Simulation summary

When the manganese osmium silicide Mn2Os3Si in No. 71 is calculated with DFT (r2SCAN), the formation energy is -0.25 eV/atom.
We ran r2SCANh on Sr23SnW7MoO48 in No. 2 and found that its formation energy is -2.90 eV/atom.